Simulation summary

| Formula | Symmetry | Method | ΔE_f [eV atom⁻¹] |
|---|---|---|---|
| SrCu2Sn2Bi4 | P21/m | DFT-r2SCAN | -0.2 |
| Sr3WP4 | #12 | DFT-r2SCAN | -0.8 |